compound, symmetry, theory, result, observed
Cs2TlLuF6, "Fm-3m, no. 225", PBE, volumetric mass density 5.45 g/cm3; decomposition energy (negative if stable) -22 meV atom⁻¹; cohesive energy of the solid 4.54 eV/atom, -
Li3V5O8, "P1, no. 1", r2SCAN+U, volumetric mass density 4.64 g/cm3; decomposition energy (negative if stable) -3 meV atom⁻¹, -
TlYTe2, "R-3m, no. 166", r2SCAN+rVV10, volumetric mass density 6.68 g/cm3; decomposition energy (negative if stable) -53 meV atom⁻¹; cohesive energy of the solid 4.17 eV/atom, "density 6.49 g/cm³ (α-NaFeO2 type, X-ray density)"
NaTl2YCl6, "R-3, no. 148", r2SCAN+rVV10, volumetric mass density 4.33 g/cm3; decomposition energy (negative if stable) 22 meV atom⁻¹; cohesive energy of the solid 3.82 eV/atom, -
InSnCl3, P63mc, r²SCAN, volumetric mass density 2.29 g/cm3; decomposition energy (negative if stable) 97 meV atom⁻¹; cohesive energy of the solid 2.93 eV/atom, -
CsKBe2O3, "C2/m, no. 12", r2SCAN+rVV10, volumetric mass density 3.45 g/cm3; decomposition energy (negative if stable) 38 meV atom⁻¹; cohesive energy of the solid 4.88 eV/atom, -
VAu, P4/mmm, PBE, volumetric mass density 12.88 g/cm3; decomposition energy (negative if stable) 93 meV atom⁻¹; cohesive energy of the solid 4.19 eV/atom; DOS at EF 1.16 per eV per atom, -
CoMnSe3, Cc, r²SCAN, volumetric mass density 4.82 g/cm3; decomposition energy (negative if stable) 266 meV atom⁻¹; cohesive energy of the solid 3.42 eV/atom; DOS at EF 0.45 per eV per atom, -
YPb2, "Cmcm, no. 63", r²SCAN, volumetric mass density 9.77 g/cm3; decomposition energy (negative if stable) -11 meV atom⁻¹; cohesive energy of the solid 3.76 eV/atom; DOS at EF 0.45 per eV per atom, -
Ca2RuO4, "Pbca, no. 61", r²SCAN, volumetric mass density 4.56 g/cm3; decomposition energy (negative if stable) 21 meV atom⁻¹; cohesive energy of the solid 5.50 eV/atom, -
TlAs, "P212121, no. 19", r2SCAN+rVV10, volumetric mass density 8.21 g/cm3; decomposition energy (negative if stable) 44 meV atom⁻¹; cohesive energy of the solid 2.69 eV/atom, -
Ba2Zn2TiN4, "P42/mcm, no. 132", r2SCAN+rVV10, volumetric mass density 5.97 g/cm3; cohesive energy of the solid 4.38 eV/atom, -
YMnAl, P4122, r²SCAN, volumetric mass density 4.72 g/cm3; cohesive energy of the solid 4.03 eV/atom; DOS at EF 0.899 per eV per atom, -
Na2CO3, P63/mmc, r²SCAN, volumetric mass density 2.44 g/cm3; decomposition energy (negative if stable) 27 meV atom⁻¹; cohesive energy of the solid 4.90 eV/atom, "Na2CO3 (C2/m): density 2.53 g/cm³ (printed as specific gravity), cohesive energy 2809.5 kJ/mol (enthalpy of atomisation at 298 K)"
NaLi3Mg(CO3)3, "Pm, no. 6", HSE06, volumetric mass density 2.21 g/cm3; decomposition energy (negative if stable) 39 meV atom⁻¹, -
BaThTi2O6, Pmc21, r2SCAN+U, volumetric mass density 7.18 g/cm3; decomposition energy (negative if stable) 35 meV atom⁻¹, -